PET-OMat-S (machine-learned potential) predicts that the (001) surface of YCuS2 (P212121) (18.5 Å film) has a γ_surf of 0.48 J m⁻².
PET-OMat-S (machine-learned potential) predicts that the (11-20) surface plane of RuCoNi2 (P-6m2, no. 187) (7.6 Å film) has a γ_surf of 2.40 J m⁻².
SevenNet-l3i5 (machine-learned potential) predicts that the (1 0 0) surface plane of CsNaHgTe2 (I-4m2, no. 119) (9.5 Å film) has a γ_surf of 0.13 J m⁻².
TM predicts that the (1 1 0) surface plane of Tl4ZrTe4 (C2/m, no. 12) (16.2 Å film) (remark: doubtful: it includes the strain energy of another functional's geometry) has a γ_surf of 0.36 J m⁻².
GGA-PBEsol gives the (0 1 0) surface plane of Li2ZrO3 (Cmmm, no. 65) (19.0 Å film) a γ_surf of 0.59 J m⁻².
WC gives the (0 0 1) surface plane of In (P4_132, no. 213) (8.1 Å film) (remark: doubtful: it includes the strain energy of another functional's geometry) a γ_surf of 0.43 J m⁻². In the lab, In (I4/mmm) shows a mean surface energy of 0.6 J/m².
PET-MAD-S 1.6 (machine-learned potential) gives the (1 1 0) surface plane of MgSc4Zr (P4/mmm, no. 123) (11.3 Å film) a γ_surf of 1.22 J m⁻².
r²SCAN+rVV10 gives the (1 0 0) surface plane of Rb2MgCl2I2 (I4/mmm, no. 139) (10.2 Å film) a γ_surf of 0.29 J m⁻².
GGA-PBEsol predicts that the (1 1 0) surface plane of WMn2Ga (Fm-3m, no. 225) (6.2 Å film) has a γ_surf of 2.62 J m⁻².
OFR2 predicts that the (10-10) surface plane of Mn5Rh (P-62m, no. 189) (11.3 Å film) (remark: doubtful: it includes the strain energy of another functional's geometry) has a γ_surf of 3.34 J m⁻².
GGA-PBEsol gives the (10-10) surface plane of Y3Au2Ag3 (P-62m, no. 189) (19.1 Å film) a γ_surf of 1.45 J m⁻².
HSE12s gives the (1 0 0) surface plane of HCdOF (Pmn2_1, no. 31) (12.1 Å film) (remark: doubtful: it includes the strain energy of another functional's geometry) a γ_surf of 0.66 J m⁻².
r²SCAN predicts that the (110) surface of CdSn4Te5 (I4/mmm) (9.4 Å film) has a γ_surf of 0.23 J m⁻².
HSE06 gives the (1 0 1) surface plane of BaFe2Si2 (I4/mmm, no. 139) (7.6 Å film) (remark: doubtful: it includes the strain energy of another functional's geometry) a γ_surf of -0.46 J m⁻².
r²SCAN predicts that the (0 1 0) surface plane of K2AgAuS2 (C2/m, no. 12) (9.5 Å film) has a γ_surf of 0.22 J m⁻².
LDA predicts that the (0001) surface of Mo3InS3 (P63/m) (6.6 Å film) (remark: doubtful: it includes the strain energy of another functional's geometry) has a γ_surf of 1.24 J m⁻².
GGA-PBEsol predicts that the (1 0 1) surface plane of NiAuIn4 (P4/mmm, no. 123) (14.6 Å film) has a γ_surf of 0.84 J m⁻².
r²SCAN predicts that the (1 0 0) surface plane of Ag2GeS2Se (Cmc2_1, no. 36) (17.7 Å film) has a γ_surf of 0.19 J m⁻².
HISS predicts that the (1 1 0) surface plane of NbNi2Al (P4/mmm, no. 123) (13.7 Å film) (remark: doubtful: it includes the strain energy of another functional's geometry) has a γ_surf of 2.20 J m⁻².
HSE06 predicts that the (1 0 0) surface plane of Ba2LaRh (P4/nmm, no. 129) (12.3 Å film) (remark: doubtful: it includes the strain energy of another functional's geometry) has a γ_surf of 0.54 J m⁻².
HSE06 gives the (1 0 0) surface plane of orthorhombic inverse perovskite Sr3SiO (3.5 Å film) a γ_surf of 0.68 J m⁻².
r²SCAN+SOC gives the (001) surface of Cs2TlVSe4 (I-42m) (11.5 Å film) (remark: doubtful: it includes the strain energy of another functional's geometry) a γ_surf of 0.18 J m⁻².
HSE12s predicts that the (101) surface of LaGa6 (P4/nbm) (11.8 Å film) (remark: doubtful: it includes the strain energy of another functional's geometry) has a γ_surf of 0.98 J m⁻².
r²SCAN predicts that the (1 0 0) surface plane of YTe2 (P4/nmm, no. 129) (11.0 Å film) has a γ_surf of 0.43 J m⁻².
PET-OMat-S (machine-learned potential) gives the (0 1 0) surface plane of FeCo6Ga5 (Cmmm, no. 65) (18.1 Å film) a γ_surf of 1.38 J m⁻².
r²SCAN predicts that the (1 0 1) surface plane of Sc3GeN (P4/mbm, no. 127) (3.5 Å film) has a γ_surf of 1.53 J m⁻².
BEEF-vdW gives the (0 1 0) surface plane of Ag2Nb3Se6Te (Amm2, no. 38) (15.2 Å film) (remark: doubtful: it includes the strain energy of another functional's geometry) a γ_surf of 0.80 J m⁻².
HSE06 gives the (1 0 1) surface plane of Pd4Bi3 (I4/mmm, no. 139) (10.4 Å film) (remark: doubtful: it includes the strain energy of another functional's geometry) a γ_surf of 0.77 J m⁻².
EAM (force field) predicts that the (10-10) surface plane of WCo (R-3m, no. 166) (3.9 Å film) has a γ_surf of 2.38 J m⁻².
r²SCAN predicts that the (11-20) surface of InBiSe2 (R3m) (8.4 Å film) has a γ_surf of 0.26 J m⁻².
PET-OMat-S (machine-learned potential) predicts that the (1 1 0) surface plane of Pd7SnP2 (Fmmm, no. 69) (7.9 Å film) has a γ_surf of 1.03 J m⁻².
GGA-PBEsol gives the (0 1 0) surface plane of MgCd2ZnO4 (C2/m, no. 12) (6.3 Å film) a γ_surf of 1.43 J m⁻².